According to transition-state theory with Eckart tunneling on ωB97M-V//ωB97X-D3(BJ), TiBr$_4$ + SiH$_2$I$_2$ → TiBr$_3$I + SiH$_2$BrI (gas-phase ligand exchange) (remark: not checked against measurements) has a log10 rate constant (cm3 molecule-1 s-1, 100 °C, high-P limit) of -30.2, a log10 rate constant (cm3 molecule-1 s-1, 200 °C, high-P limit) of -26.9, a log10 rate constant (cm3 molecule-1 s-1, 300 °C, high-P limit) of -24.8 and a log10 rate constant (cm3 molecule-1 s-1, 400 °C, high-P limit) of -23.3.

According to r²SCAN + SOC, hexagonal Y$_5$Ge$_3$ (space group P6$_3$/mcm) (structure optimized with r2SCAN) has a ⟨v$_F$⟩ of 2.41 ×10⁵ m/s.

At the ωB97M-V/SMD//B3LYP-D4 level, the fourth transition state in the aqueous cleavage of the Ge-O bond of GeF3-OGe(OH)3 (a cluster model of GeO2) by HCl (3 further explicit waters, etchant at 1 mol/L, its parts already together, associative path; at this point: H transfer) shows a Ge(central)–O(leaving) Wiberg index of 0.36, an intrinsic atomic orbital (IAO) charge on the Ge center of 1.69 e and a q$_{IAO}$(leaving O) of -0.77 e.

According to optB88-vdW//rev-vdW-DF2, decomposition of adsorbed SiHOH to adsorbed OH and adsorbed SiH on the W(110) surface (remark: not checked against measurements) has an energy change of the surface reaction, each species adsorbed on its own of -0.24 eV.

At the r²SCAN ΔSCF on r²SCAN+rVV10 geometries level, a surface O atom (bonded to 2 H and Ga; donating 2 H bonds to O; level with the surface's top heavy atom; one of 3 alike) of GaN(0001), with OH on three in four of the top Ga atoms and H2O on the rest (remark: its lab check passed, but had no case like this; the slab has an unscreened polarization field; the surface is metastable, as it has a lower form) shows a binding energy E$_b$ of the oxygen 1s level with respect to the vacuum level on a scale anchored to one measured peak of 538.25 eV.

At the HSE06 level, interstitial O in amorphous In-Ga-Zn oxide (In:Ga:Zn = 5:1:6) (at a site where it rests at charge 0 as a peroxide ion, with O bonded to Zn at 2.04 Å, In at 2.22 Å, and O bonded to In at 2.36 Å, In at 2.44 Å, In at 2.47 Å, Fermi level at the conduction band minimum, against ½O2) (remark: a learned potential made the glass; not checked against measurements, and a related check on crystals missed; one site in one model) shows an energy of formation for charge state 0 of 0.82 eV.

At the ωB97X-D3(BJ) level, an intermediate complex in the ligand exchange HfCl$_4$ + AlH(CH$_3$)$_2$ → HfHCl$_3$ + Al(CH$_3$)$_2$Cl in the gas phase (on the singlet surface, new bonds made with the old ones still present) shows a molar entropy at 298 K and 1 bar referenced to the isolated reactants of -174.7 J/(mol K), an internuclear distance R(Hf–Al) of the additional bond between the two reactant fragments of 2.76 Å, a MBO(Hf–Al) for the additional bond between reactants 1 and 2 of 0.24, an internuclear distance R(Hf–C) of the additional bond between the two reactant fragments of 2.63 Å, a MBO(Hf–C) for the additional bond between reactants 1 and 2 of 0.33 and a Hirshfeld partial charge summed over the first reactant's atoms of -0.13 e.

At the ωB97M-V//ωB97X-D3(BJ) level, gaseous HfMeCl2 (name: dichloro(methyl)hafnium) shows a Hf 5d AO contribution to the excess-electron MO (optimized anion) of 53 %, a Hf 6s AO contribution to the excess-electron MO (optimized anion) of 39 %, a fraction of the excess-electron orbital not spanned by the occupied free-atom shells at the anion equilibrium geometry of 7 % and a √⟨r²⟩ of the excess-electron orbital at the anion's equilibrium structure of 2.1 Å.